First-principles data

alpha-Al2O3 in R-3c, La on Al's site next to a vacancy of O, charge 0, atom: Al with 5 O at 1.83 to 2.03 Å, 1.9 Å from the defect; r2SCAN ΔSCF (remark: such values missed their lab check, which had only other elements); E_B(Al 2p) − E_B(Al 2p, perfect crystal) -1.01 eV; initial-state term of ΔE_B(Al 2p) (defective minus perfect crystal) -0.29 eV; final-state contribution to the Al 2p core-level shift relative to the perfect crystal -0.72 eV
wurtzite AlN in P63mc, vacancy of Al next to a vacancy of N, charge -2, atom: Al with 3 N at 1.90 to 1.91 Å, 1.8 Å from the defect; r2SCAN ΔSCF (remark: such values missed their lab check, which had only other elements); E_B(Al 2p) − E_B(Al 2p, perfect crystal) -0.70 eV; initial-state term of ΔE_B(Al 2p) (defective minus perfect crystal) -0.25 eV; final-state contribution to the Al 2p core-level shift relative to the perfect crystal -0.45 eV